1. AuAg6Mg (space group #123): DFT (r2SCAN) mean imaginary part of the interband dielectric function from 800 to 2500 nm 26
2. GaSc6P2S3 (space group #12): DFT (r2SCAN) mean imaginary part of the interband dielectric function from 800 to 2500 nm 17
3. AcH2 (actinium dihydride) (space group #225): DFT (r2SCAN) mean imaginary part of the interband dielectric function from 800 to 2500 nm 0.00
4. ZrGeSb (space group #129): DFT (r2SCAN) mean imaginary part of the interband dielectric function from 800 to 2500 nm 14
5. Ti3Ga5 (space group Cmcm): DFT (r2SCAN) mean imaginary part of the interband dielectric function from 800 to 2500 nm 36
6. PtHoSi (space group #62): DFT (r2SCAN) mean imaginary part of the interband dielectric function from 800 to 2500 nm 22
7. Pd5Ag2Bi2 (space group C2/m): DFT (r2SCAN) mean imaginary part of the interband dielectric function from 800 to 2500 nm 42
8. Al3Zn4MgCa2 (space group #115): DFT (r2SCAN) mean imaginary part of the interband dielectric function from 800 to 2500 nm 23
9. Nb3N2 (space group #167): DFT (r2SCAN) mean imaginary part of the interband dielectric function from 800 to 2500 nm 31
10. Gd2CCl (space group #166): DFT (r2SCAN) mean imaginary part of the interband dielectric function from 800 to 2500 nm 9.6
11. Sn3PtCa2 (space group #8): DFT (r2SCAN) mean imaginary part of the interband dielectric function from 800 to 2500 nm 31
12. Al3Ru4Hf (space group #47): DFT (r2SCAN) mean imaginary part of the interband dielectric function from 800 to 2500 nm 22
13. Ir2RhMg (space group #74): DFT (r2SCAN) mean imaginary part of the interband dielectric function from 800 to 2500 nm 64
14. SnAg2Pd3 (space group #65): DFT (r2SCAN) mean imaginary part of the interband dielectric function from 800 to 2500 nm 31
15. GaNi2Hf2 (space group #65): DFT (r2SCAN) mean imaginary part of the interband dielectric function from 800 to 2500 nm 36
16. PtRhNiHf (space group #47): DFT (r2SCAN) mean imaginary part of the interband dielectric function from 800 to 2500 nm 20